{"formula": "orthorhombic AgFeO2", "sg": "Cmcm", "xc": "vdW-DF-C09", "maximum site-projected spin moment [μ_B]": 3.717}